First-principles data

In₃Ga₅P₂As₆ [P1], Zn-on-In substitution (site 3 of 3), 1 in 6 by r²SCAN → substitution energy E_sub 0.43 eV
pyrite-type GeN₂, Te-on-Ge substitution, 1 in 8 by vdW-DF-C09 (remark: doubtful: it includes the strain energy of another functional's geometry) → substitution energy E_sub 4.95 eV
BaAuAl₆ [P4/mmm], Sn-on-Al substitution (5-fold site), 1 in 24 by r²SCAN+SOC → substitution energy E_sub -0.19 eV
CdCN₂ [R3̄m], Al-on-Cd substitution, 1 in 8 by HSE06 → substitution energy E_sub -0.73 eV
Ca3Mg2Cu2As4 [P-3m1], Bi substituting for Ca (9-fold site), 1 in 9 by PET-OMat-S (machine-learned potential) → substitution energy E_sub 3.20 eV
Co2AlSi2 [P-3m1], Ag substituting for Co, 1 in 12 by GGA-PBEsol → substitution energy E_sub 2.53 eV
Rh₂AgSe₄ [I4₁/amd], I-on-Se substitution, 1 in 16 by PET-OMat-S (machine-learned potential) → substitution energy E_sub 0.14 eV
SrZn₂ [P6/mmm], In-on-Zn substitution, 1 in 24 by WC (remark: doubtful: it includes the strain energy of another functional's geometry) → substitution energy E_sub -0.45 eV
1T-TiSe2 [P-3m1], Sc substituting for Ti, 1 in 9 by N12 (remark: doubtful: it includes the strain energy of another functional's geometry) → substitution energy E_sub -0.31 eV
NiAuSnSb [P3m1], As-on-Sn substitution, 1 in 9 by GGA-PBEsol → substitution energy E_sub 0.45 eV
CsRbAuP [Amm2], S-on-P substitution (6-fold site), 1 in 8 by HSE06 (remark: doubtful: it includes the strain energy of another functional's geometry) → substitution energy E_sub 0.00 eV
Ag₃Zn₂Al₆ [R3̄m], Ga-on-Al substitution (next to 9 Al and 3 Zn), 1 in 24 by r²SCAN+D3(BJ)-ATM (remark: doubtful: it includes the strain energy of another functional's geometry) → substitution energy E_sub 0.13 eV
B5N4P [I-4], S substituting for N, 1 in 16 by PET-OMat-S (machine-learned potential) → substitution energy E_sub 3.06 eV
Zr3Pd4P4 [Immm], Te substituting for P (8-fold site), 1 in 12 by GGA-PBEsol → substitution energy E_sub 1.37 eV
Bi₂O₂Se [I4/mmm], Zn-on-Bi substitution, 1 in 10 by PBEsol+D3 (remark: doubtful: it includes the strain energy of another functional's geometry) → substitution energy E_sub 1.02 eV
D022 VAl3 [I4/mmm], Si substituting for V, 1 in 9 by r²SCAN+SOC → substitution energy E_sub 3.64 eV
Hf3N2O3 [Cmc21], S substituting for N (3-fold site), 1 in 8 by HSE06 (remark: doubtful: it includes the strain energy of another functional's geometry) → substitution energy E_sub 2.32 eV
BaSrAgSb [F4̄3m], Pb-on-Sb substitution, 1 in 8 by GGA-PBEsol (remark: doubtful) → substitution energy E_sub 0.97 eV
ZrIr₂Zn [Fm3̄m], Pd-on-Ir substitution, 1 in 16 by GGA-PBEsol → substitution energy E_sub 0.03 eV
CsBiN [C2/m], C-on-N substitution, 1 in 8 by PET-OMAD-S (machine-learned potential) → substitution energy E_sub 0.04 eV
Cr₃N₂ [C2/m], C-on-N substitution (site 2 of 3), 1 in 18 by r²SCAN+rVV10 (remark: doubtful: it includes the strain energy of another functional's geometry) → substitution energy E_sub 0.94 eV
IrRhNiAl₃ [P3m1], Hg-on-Al substitution (next to 3 Ir, 2 Ni and 3 Rh), 1 in 18 by HSE06 (remark: doubtful) → substitution energy E_sub 3.06 eV
α-Ti, Cu substitutional, 1 in 36 by GGA-PBEsol → substitution energy E_sub 0.10 eV
NiNbP₂ [P6₃/mmc], W-on-Nb substitution, 1 in 8 by r²SCAN → substitution energy E_sub 1.10 eV
Pb₂CdS₃ [P3̄m1], Se-on-S substitution (next to 3 Cd and 3 Pb), 1 in 27 by MS0 (remark: doubtful: it includes the strain energy of another functional's geometry) → substitution energy E_sub 0.05 eV
ZrNi₂Si₂ [I4/mmm], Li-on-Ni substitution, 1 in 10 by HSE06 → substitution energy E_sub 0.91 eV
α-SnO, Te-on-Sn substitution, 1 in 16 by LDA (remark: doubtful: it includes the strain energy of another functional's geometry) → substitution energy E_sub 3.29 eV
Zr₅In [P6̄2m], Hf-on-Zr substitution (next to 2 In and 10 Zr), 1 in 30 by MACE-MPA-0 (machine-learned potential) → substitution energy E_sub 0.05 eV
Ca3N2 [R-3c], Ag substituting for Ca, 1 in 18 by r²SCAN+D3(BJ) → substitution energy E_sub 3.36 eV
Ag₃AsS₄ [I4̄2m], Se-on-S substitution, 1 in 32 by MACE-MPA-0 (machine-learned potential) → substitution energy E_sub 0.03 eV
Nb₃In [Pm3̄n], Zr-on-Nb substitution, 1 in 24 by PET-OMat-S (machine-learned potential) → substitution energy E_sub -0.20 eV
Ba2SiS4 [P21/m], Ga substituting for Si, 1 in 4 by LDA (remark: doubtful: it includes the strain energy of another functional's geometry) → substitution energy E_sub 1.65 eV